| Formula | Functional | Remark | Relative total energy (P31c phase taken as zero) [meV atom⁻¹] |
|---|---|---|---|
| cubic trisilicon tetranitride | PBE | doubtful: it includes the strain energy of another functional's geometry | 136.2 |